Calculated properties

When the reaction Sn* + 4 F* + 2 iPrOH(g) → Sn vacancy + SnF2(OiPr)2(g) + 2 HF(g) at a top Sn atom (originally bonded to 5 O and 1 F) on surface-fluorinated rutile-type SnO2(110) with an areal F density of 9.3 nm⁻² (1.29 nm² cell) is calculated with RPBE//r2SCAN+rVV10 (remark: r2SCAN+rVV10 missed its lab check on which materials etch; sensitive to the slab's thickness), the overall reaction energy per atom removed is 3.26 eV.

When an In atom (neighbours O at 2.09, 2.17, 2.18, 2.22 and 2.23 Å; H at 1.94 Å; nearest metal Ga at 3.09 Å; 1.94 Å from the defect) at an O vacancy holding two H (charge +2; as one H on metal and a hydroxyl; the missing O was bonded to 4 In; nearest metals In at 2.1 Å, In at 2.2 Å, In at 2.5 Å, In at 2.6 Å and Ga at 3.6 Å) in non-crystalline In-Ga oxide of metal composition In:Ga = 2:1 is calculated with HSE06 on r2SCAN geometries (remark: such values missed their lab check, which had only other elements; a learned potential made the glass), the quadrupole coupling C_Q of ¹¹⁵In is 83 MHz and the field-gradient asymmetry η is 0.71.

When a substitutional platinum atom next to a substitutional gallium atom (Pt(Si)–Ga(Si)) in Si (charge 0, spin 1/2, about Cs symmetry, nucleus: Pt with 3 Si at 2.33 to 2.35 Å and 1 Ga at 2.50 Å, part of the defect and with the most spin) is calculated with DFT-HSE06 (remark: transition-metal guests' couplings missed their lab check; much of the isotropic part may be the PAW potential's error; the orbital term is left out, and may be large), the principal ¹⁹⁵Pt hyperfine value (smallest in size) is 211 MHz, the principal ¹⁹⁵Pt hyperfine value (middle in size) is -605 MHz, the principal ¹⁹⁵Pt hyperfine value (largest in size) is -641 MHz and the core-polarization part of the isotropic ¹⁹⁵Pt hyperfine coupling is -107 MHz.

We ran a collision-limit estimate on PBE0-D3(BJ) on the gas-phase reaction HfCpMe3 → HfCpMe2 + Me (remark: not checked against measurements) and found that its log10 of an upper bound on the high-pressure rate constant in s⁻¹ (200 °C) is -17.0, its log10 of an upper bound on the high-pressure rate constant in s⁻¹ (300 °C) is -10.9 and its log10 of an upper bound on the high-pressure rate constant in s⁻¹ (400 °C) is -6.7.

We ran ωB97X-D3(BJ) on the WO(NH2)3Cl + NH3 → WO(NH2)4 + HCl protolysis transition state in the gas phase (singlet path) and found that its magnitude of the imaginary frequency is 112 cm-1 and its total Hirshfeld charge on the first reactant's atoms is -0.03 e.

When an H atom (neighbours Zn at 1.69 Å (which has 3 O), Zn at 1.69 Å (3 O); nearest O at 2.63 and 2.71 Å) at an O vacancy holding one H (charge +1; as H on metal; the missing O was bonded to 1 Ga and 3 Zn; nearest metals Zn at 1.8 Å, Zn at 1.8 Å, Zn at 2.7 Å, Zn at 2.9 Å and Ga at 2.9 Å) in amorphous mixed oxide of indium, gallium and zinc in the atomic proportions 1:3:6 is calculated with LAK on r2SCAN geometries (remark: such values missed their lab check, which had only other elements; a learned potential made the glass; includes a lasting rearrangement of the glass), the quadrupole coupling C_Q of ²H is 0.055 MHz and the field-gradient asymmetry η is 0.59.

We ran DFT-r2SCAN on an In atom (bonded to 5 O; 3.17 Å from the defect) at interstitial H (charge -1; as H on metal; nearest metals In at 1.7 Å, Ga at 2.4 Å, Ga at 2.9 Å, In at 2.9 Å and In at 3.2 Å) in amorphous mixed oxide of indium, gallium and zinc in the atomic proportions 3:1:1 (remark: not checked against measurements; a learned potential made the glass; usually not the lowest form at this charge; without the cell's charged background, about 0.2 eV higher per unit of positive charge; with the core hole its sign may differ) and found that its initial-state In 1s binding-energy shift (relative to its element's mean in the defect-free film) is 0.06 eV and its initial-state In 1s binding-energy shift (relative to the same atom without the defect) is 0.02 eV.

When an O atom (bonded to 1 Ga and 2 Zn at 1.86 to 1.95 Å) in non-crystalline Ga-Zn oxide of metal composition Ga:Zn = 1:5 (defect-free, quenched sample 6) is calculated with HSE06 on r2SCAN geometries (remark: such values missed their lab check; a learned potential made the glass), the quadrupole coupling C_Q of ¹⁷O is 4.67 MHz.

We ran DD-PBE0 on HSE06 geometries on fluorine at an interstitial site next to gallium-site germanium (F(i)–Ge(Ga)) in GaN (charge +1, spin 1/2, about C1 symmetry, nucleus: Ge with 4 N at 1.89 to 1.91 Å, part of the defect, 4.11 Å from the atom with the most spin) (remark: this charge is never the stable one; the isotropic part lacks core polarization) and found that its isotropic ⁷³Ge hyperfine coupling a is 0.18 MHz and its axial ⁷³Ge hyperfine coupling b (A∥ = a + 2b) is -0.06 MHz.

When sphalerite-type AlN with Li and Ta occupying 4.17% and 4.17% of the cation sublattice, respectively (stress-free, one quasi-random Al44Li2Ta2N48 cell) is calculated with r2SCAN+rVV10, the effective coordination number of N is 3.9 and the mean bond length of N is 1.896 Å.

When Mg on Ti's site next to interstitial H in rutile TiO2 [P42/mnm] (charge 0, spin 1/2, about C1 symmetry, nucleus: O with 1 Mg at 2.09 Å and 2 Ti at 2.09 Å, with the most spin) is calculated with DFT-HSE06 (remark: this charge is never the stable one), the net p spin on the atom (in its PAW sphere) is 0.708 electrons.

We ran DFT-r2SCAN on a Zn atom (bonded to 4 O; to 5 O without the defect; 2.26 Å from the defect) at an O vacancy (charge 0; the missing O was bonded to 2 Ga and 1 Zn; nearest metals Ga at 1.6 Å, Ga at 1.6 Å, Zn at 2.3 Å, Ga at 2.9 Å and Ga at 3.2 Å) in non-crystalline Ga-Zn oxide of metal composition Ga:Zn = 5:1 (remark: such values missed their lab check; a learned potential made the glass) and found that its quadrupole coupling C_Q of ⁶⁷Zn is -14.1 MHz and its field-gradient asymmetry η is 0.68.

When an ordered monolayer of the carboxylic acid C3H6O2 (R-COOH → RCOO* + ½ H2, R = ethyl) on bare RuAl(110) (5.32 molecules per nm², 2 per cell) is calculated with r2SCAN+rVV10 on rev-vdW-DF2 geometries (remark: this kind of calculation missed its lab check; r2SCAN+rVV10's magnetism here may be an artefact; such changes were mostly too negative), the change in work function on coating is -1.55 eV.

We ran DFT-HSE06 on an O vacancy near the nitrided SiO2/Si(001) interface (1.1 Å into the amorphous SiO2 from interface 1, at a site bonded to 2 Si) (remark: one site in one model; shallow levels aren't counted) and found that its stable charge across the gap of Si is 0.00 e.

We ran DD-PBE0 on HSE06 geometries on silicon-site gallium next to silicon-site beryllium (Ga(Si)–Be(Si)) in 4H-SiC (4H polytype, charge 0, spin 1/2, on the hexagonal site of Si and the hexagonal site of Si, about C1 symmetry, nucleus: Ga with 4 C at 1.97 to 2.09 Å, part of the defect, 3.57 Å from the atom with the most spin) (remark: not fully relaxed; probably depends on the cell's size; the isotropic part lacks core polarization) and found that its isotropic ⁶⁹Ga hyperfine coupling a is -32.7 MHz and its axial ⁶⁹Ga hyperfine coupling b (A∥ = a + 2b) is 5.17 MHz.

When a Zn atom (in C2H5Zn; bonded to C, and to 2 O of the surface) of the adsorbed product of the step O-H* + ZnEt2 → O-ZnEt* + C2H6 on hydroxylated wurtzite ZnO(10-10), with 3.0 terminal OH, 3.0 bridging OH and 3.0 H2O per nm² (coverage 0.75 per nm²) is calculated with r2SCAN ΔSCF on r2SCAN+rVV10 geometries (remark: its lab check passed, but had no case like this; the product may have lower forms), the core-level Zn 2p3/2 binding-energy shift (relative to the substrate's own line) is 1.01 eV, the initial-state part of the Zn 2p3/2 shift (relative to the substrate's own line) is 1.04 eV and the final-state (screening) part of the Zn 2p3/2 shift (relative to the substrate's own line) is -0.03 eV.

When a polar Pca2_1 ZrO2(111) slab between the (0001) faces of two ruthenium electrodes shorted together (6 cation planes thick, hcp Ru strained to fit the film, abrupt single-domain model, polarization counted from cubic fluorite, with 1 O removed for each outermost cation at its top interface, at the top electrode) is calculated with PBEsol with a finer k-mesh on r2SCAN+rVV10 geometries (remark: the same calculation in r2SCAN+rVV10 missed its lab check; includes any change in the interface's bonding), the change in the electron barrier on polarization switching (pointing away from the electrode minus toward it) is 0.19 eV.

We ran r2SCAN+rVV10 on single Ca atom on freestanding pristine monolayer 1T-SnS2 (remark: this method missed its lab check; a lower state that displaces an atom of the sheet isn't counted) and found that its binding energy (at its deepest site, against the free atom, positive if bound) is 4.11 eV and its energy relative to bulk Ca (at its deepest site) is -1.87 eV.

We ran binary-encounter-Bethe (BEB) theory on G0W0 levels//ωB97X-D3(BJ) on gaseous ZrCp(OH)3 (name: (cyclopentadienyl)trihydroxozirconium) (remark: not checked against measurements) and found that its total electron-impact ionization cross section at 70 eV is 22.7 Å², its total electron-impact ionization cross section at 100 eV is 22.4 Å², its total electron-impact ionization cross section at 200 eV is 18.2 Å², its total electron-impact ionization cross section at 500 eV is 10.9 Å² and its total electron-impact ionization cross section at 1000 eV is 6.68 Å².

We ran B3LYP-D4/C-PCM with no outer waters on aqueous [Hg(CH2N5)2(H2O)2] (distorted seesaw, singlet, ligand bound by 2 ring N; ligand, in any protonation state: 5-aminotetrazolate) and found that its bond length from Hg to the ligand's ring N is 2.049 Å, its shortest bond length from Hg to water is 2.730 Å and its longest bond length from Hg to water is 2.784 Å.

When a Zn atom (bonded to 4 O; 3.51 Å from the defect) at an O vacancy holding one H (charge -1; as H on metal; the missing O was bonded to 1 In and 3 Zn; nearest metals Zn at 1.9 Å, Zn at 2.1 Å, Zn at 2.1 Å, In at 2.2 Å and Zn at 3.1 Å) in non-crystalline In-Zn oxide of metal composition In:Zn = 1:3 is calculated with DFT-r2SCAN (remark: not checked against measurements; a learned potential made the glass; it may ionize in a larger cell; metals trap two of the electrons, and in HSE06 such forms are almost never as stable as charge +1; without the cell's charged background, about 0.2 eV higher per unit of positive charge; with the core hole its sign may differ), the initial-state Zn 1s binding-energy shift (relative to its element's mean in the defect-free film) is -0.17 eV and the initial-state Zn 1s binding-energy shift (relative to the same atom without the defect) is 0.07 eV.

When one impact of a neutral 35 eV Ar atom on bare amorphous InGaZnO4 (incident along the normal, on a line that passes 0.86 Å from O 2.0 Å below the top and 1.02 Å from Zn 2.0 Å below the top, slab at 0 K, depths below the host's highest atom, negative above it) is calculated with r2SCAN molecular dynamics (remark: one trajectory, not a mean; a learned potential made the glass), the gain in potential energy (at 1 fs) is -0.04 eV, the gain in potential energy (at 6 fs) is -0.06 eV, the gain in potential energy (at 11 fs) is 0.21 eV, the gain in potential energy (at 16.1 fs) is 2.78 eV, the gain in potential energy (at 21.7 fs) is 14.43 eV and the gain in potential energy (at 24.7 fs) is 19.07 eV.

When an O atom (bonded to 2 In and 2 Ga at 1.85 to 2.63 Å) in non-crystalline In-Ga oxide of metal composition In:Ga = 1:2 (defect-free, quenched sample 6) is calculated with DFT-r2SCAN (remark: such values missed their lab check; a learned potential made the glass), the quadrupole coupling C_Q of ¹⁷O is 3.94 MHz and the field-gradient asymmetry η is 0.88.

When a free-standing (-111) film of 6 cation layers cut from monoclinic (P21/c) ZrO2 (with 2 H2O taken up on each face, doped with 1 Ge for Zr per 44 Å² cell, dopants in the outermost cation layer) is calculated with r2SCAN+rVV10 (remark: not checked against measurements), the mean effective coordination number of Ge is 4.9, the mean bond length of Ge is 1.843 Å, the mean Bader charge of Ge is 2.50 e and the mean change in the bond vectors far from the dopants is 0.02 Å.